Simulation summary

formula & case & method & remark & harmonic O-H stretching frequency [cm⁻¹] & bond length d(O-H) [angstrom] & net charge on H by Bader partitioning [e] \\
\hline
interstitial H in amorphous InGaZnO4 of low density (5.24 g/cm³) & charge +1, as a hydroxyl whose O is bonded to Ga at 1.92 Å, In at 2.24 Å, Zn at 2.35 Å, with the next O 1.62 Å from H & r²SCAN & a learned potential made the glass; this method's wavenumbers just missed their lab check & 3074 & 0.996 & 0.62 \\